| Formula | Case | Functional | Remark | Thermodynamic charge transition level ε(+5/+4) referenced to the ZnO valence band maximum [eV] |
|---|---|---|---|---|
| (V_O + N) complex near the interface of an amorphous Al2O3 layer on ZnO(11-20) | at a depth of 0.5 Å in amorphous Al2O3 from interface 1 | HISS | one site in one model; a metastable level in HSE06; the defect moves or rebonds away from this site; includes a wider rearrangement of the stack; the same calculation in HSE06 missed its lab check | 1.35 |